DFT results

the reaction SiCl4* → SiCl3* + Cl* on Si-terminated tetragonal WSi2(112) precovered with 8.0 Cl per nm², 1.24 nm² cell / rev-vdW-DF2 (remark: the layer has a lower arrangement that the search missed; the barrier may be too high, as the path starts above the reactants' lowest state; the surface itself rearranges; the layer rearranges into a higher form than its reference, and a lower one may exist; may include a further rebuilding of the surface) / d(Cl–Si) at the transition state for the bond being cleaved 2.31 Å / TS imaginary mode frequency with a frozen slab (absolute value) 98 cm⁻¹ / net adsorbate charge at the transition state from Bader analysis -0.35 e / change in forward activation energy on including zero-point energy -0.02 eV
surface reaction SiCl₄_ads → SiCl₃_ads + Cl_ads on single-crystal Ni(111) / rev-vdW-DF2 / d(Cl–Si) at the transition state for the bond being cleaved 2.09 Å / TS imaginary mode frequency with a frozen slab (absolute value) 113 cm⁻¹ / net adsorbate charge at the transition state from Bader analysis -0.10 e / change in forward activation energy on including zero-point energy -0.03 eV